DFT results

## iridium [Fm-3m, no. 225], brittle cleavage along a (111) sheet of Ru solutes occupying Ir lattice sites, 3.91 Ru per nm² or 1 per 4 primitive cells of the plane, neutral cell, cut between atomic planes 2.22 Å apart
r2SCAN results
remark: not checked against measurements; may be of another magnetic state
relaxed cleavage energy (sum over both faces): 5.20 J m-2

## cadmium [P6$_3$/mmc, no. 194], (10-10) cleavage, cut between atomic planes 1.71 Å apart
r2SCAN+rVV10 on r2SCAN geometries results
remark: not checked against measurements; may depend on the slab's thickness
Griffith work of fracture after relaxation in a 1×1 in-plane cell (both fracture surfaces together): 1.63 J m-2

## molybdenum [Im-3m, no. 229], (210) cleavage, cut between atomic planes 0.70 Å apart
PBEsol on rescaled r2SCAN geometries results
remark: not checked against measurements; may be of another magnetic state
Griffith work of fracture after relaxation in a 1×1 in-plane cell (both fracture surfaces together): 6.94 J m-2
unrelaxed work of separation (both surfaces combined): 7.45 J m-2
maximum traction under rigid separation (estimated at the r2SCAN peak-traction opening): 41.4 GPa

## diplatinum silicide [I4/mmm, no. 139], (110) cleavage, with a stepped cut in a cell of 5.58 × 5.96 Å
r2SCAN+rVV10 on r2SCAN geometries results
remark: not checked against measurements
ideal work of separation to form two relaxed surfaces in the most favorable configuration found with r2SCAN: 4.11 J m-2

## rhodium [Fm-3m, no. 225], brittle cleavage along a (111) sheet of Ca solutes occupying Rh lattice sites, 4.0 Ca per nm² or 1 per 4 primitive cells of the plane, neutral cell, cut between atomic planes 2.19 Å apart
PBEsol on rescaled r2SCAN geometries results
remark: not checked against measurements; may be of another magnetic state
relaxed cleavage energy (sum over both faces): 3.61 J m-2